Calculated properties

With optB86b-vdW, we obtain for a bilayer of GaSe-type GaInS2 (S-In-Ga-S from the bottom) on HfSe2 in AbC BaaB stacking (stacking listed bottom to top, anions in uppercase, layers strained to a common in-plane lattice constant) (remark: not checked against measurements; sensitive to the choice of valence shells) an energy relative to AbC AccA stacking of 12.75 meV per unit cell and a perpendicular distance between facing atomic planes of neighbouring layers of 3.087 angstrom.

With RPBE//rev-vdW-DF2, we obtain for surface reaction CH2NH* → CH2* + NH* over Al-terminated D0_23-ZrAl3(110) a reaction barrier measured from the adsorbed reactant of 1.09 eV and an apparent activation energy relative to the gas-phase reactant of 0.00 eV.

With HSE06 on r2SCAN geometries, we obtain for cubic BN (F-43m) doped with O on 1.56% of the N sites (1.3×10²¹ cm⁻³) (periodic dopants in the neutral charge state, lattice vectors of the r2SCAN-relaxed undoped host, spin-orbit effects omitted) (remark: not checked against measurements) a number of free electrons per dopant atom of 1 and a theoretical undoped host band gap of 5.786 eV.

With HSE06 on r2SCAN geometries, we obtain for an O atom (bonded to 3 Ga; 2.74 Å from the defect) at an O vacancy (charge 0; the missing O was bonded to 2 Ga and 1 Zn; nearest metals Zn at 1.3 Å, Ga at 1.5 Å, Ga at 2.9 Å, Ga at 3.2 Å and Ga at 3.3 Å) in amorphous In-Ga-Zn oxide (In:Ga:Zn = 1:4:1) (remark: such values missed their lab check; a learned potential made the glass) a ¹⁷O quadrupole coupling constant (C_Q) of 5.23 MHz.

With DFT-HSE06, we obtain for V_O near the a-SiO2/a-InGaZnO4 interface, model 2 (1.7 Å from interface 1 on the amorphous SiO2 side) (remark: one site in one model; one charge is only metastable; a nearby site is lower; a lower state of another sort isn't counted; includes a wider rearrangement of the stack; this method missed its lab check) an ε(+2/+1) − E_VBM, a-InGaZnO4 of 2.67 eV.

Calculations on a surface W atom (bonded to 10 W, and to Cl of the adsorbate; level with the adsorbate-free surface's top heavy atom; one of 2 alike) beside reacted SiCl2 (split into ClSi (on W) and Cl (on W)) on bare W(110) (coverage 0.88 per nm²) with r2SCAN ΔSCF on r2SCAN+rVV10 geometries (remark: its lab check passed, but had no case like this; other products may be lower) yield a W 4f7/2 core-level binding energy (CLBE, Fermi-level reference, aligned to one measured peak) of 31.21 eV, a XPS chemical shift of W 4f7/2 from the substrate component of -0.18 eV, a W 4f7/2 initial-state shift vs. the substrate line of -0.03 eV and a final-state relaxation term in BE(W 4f7/2) − BE(substrate W 4f7/2) of -0.15 eV.

Calculations on an ordered monolayer of the thiol C2H6S (R-SH → RS* + ½ H2, R = ethyl) on clean RuAl(110) (5.32 × 10¹⁴ molecules/cm², 2 per cell) with r2SCAN+rVV10 on rev-vdW-DF2 geometries (remark: this kind of calculation missed its lab check; r2SCAN+rVV10's magnetism here may be an artefact; such changes were mostly too negative) yield a work function shift ΔΦ on coating of -1.39 eV.

With DFT-r2SCAN, we obtain for a zinc-site vacancy complexed with gallium at the zinc position (V_Zn–Ga_Zn) in sphalerite (zinc monosulfide) (in the most stable geometry along its diffusion pathway) (remark: not checked against measurements) a minimum eigenvalue of the elastic dipole tensor P(q = -1), electron chemical potential at the VBM (positive for a defect that expands the host) of -4.4 eV, a second-largest principal value of the elastic dipole tensor P_ij at q = -1 with the Fermi level at the valence band edge (positive sign for expansion) of -4.2 eV and a highest principal component of the elastic dipole tensor, P_max (charge state -1, Fermi level at the valence band maximum, positive for expansion of the host) of -3.8 eV.